Computed values

- clean W(110) surface, surface W atom (bonded to 10 W, and to S of the adsorbate; 0.1 Å above the adsorbate-free surface's top heavy atom; one of 2 alike) beside the adsorbed product of the step EtSH → SEt* + H* (EtSH dissociates at a bond to H), at a coverage of 0.88/nm²: r²SCAN+rVV10 (remark: the product may have lower forms) d_min(W–W) 2.69 Å, largest bonded W–W distance 3.18 Å, surface–adsorbate W–S bond length 2.43 Å